DFT results

[r2SCAN] AsBi3O7 (R3m, No. 160): electrons per atom (filled shells, Bi 6s) = 1.7, band centre from the valence band top (filled shells, Bi 6s) = -8.16 eV, electrons per atom (filled shells, Bi 6p) = 1.3, band centre from the valence band top (filled shells, Bi 6p) = -3.66 eV, electrons per atom (filled shells, As 4s) = 0.5, band centre from the valence band top (filled shells, As 4s) = -8.95 eV
[r²SCAN+rVV10] lanthanum diselenide (P4bm, No. 100): electron mass (in the ab plane) = 0.35 m_e, electron mass (along c) = 0.60 m_e
[r2SCAN] Ga3Ir2Mg3Rh (P-62m, No. 189): calculated band gap with spin-orbit coupling = 0.00 eV
[r²SCAN+rVV10] Bi2In2Sn (C2/m, No. 12): wavelength (dip in reflectance) = 440 nm, reflectance (dip in reflectance) = 72 %
[r2SCAN] Sc8OS3 (R-3m): mean Bader basin volume (Sc) = 17.9 Å³, mean Bader basin volume (O) = 13.3 Å³, mean Bader basin volume (S) = 25.6 Å³
[r2SCAN] Al2La8Pd (C2/m, No. 12): shear modulus = 14.2 GPa, Young's modulus = 37.8 GPa, Poisson ratio = 0.33, density = 6.19 g/cm³, hydrostatic bulk modulus = 36.0 GPa, universal anisotropy index = 1.7
[r2SCAN] Ni2IrTe4 (C2/m): states at Fermi level with spin-orbit coupling = 0.52 per eV per atom
[r2SCAN] Ge2TeZr5 (I4/mcm, No. 140): interband ε2 (3 eV) = 12, interband ε2 (5 eV) = 12
[HSE06] CsF6K3Rb2 (C2/m, No. 12): calculated least direct gap = 7.77 eV, calculated band gap with spin-orbit coupling = 7.66 eV
[r2SCAN] Rh2CrSb (I4/mmm): absorption of a small sphere in water (400 to 700 nm) = 13 μm²/μm³, absorption of a small sphere in water (700 to 1350 nm) = 3.3 μm²/μm³
[r2SCAN] Ir4MnTi3 (P4/mmm, No. 123), Ir-193 Mossbauer data: isomer shift against Ir metal (Ir) = 1.01 mm/s
[r²SCAN+rVV10] Ba3Nb2S9 (P2_1/c, No. 14): nearest neighbours (S–S) = 2.12 Å, nearest neighbours (Nb–S) = 2.25 Å, nearest neighbours (Ba–S) = 3.16 Å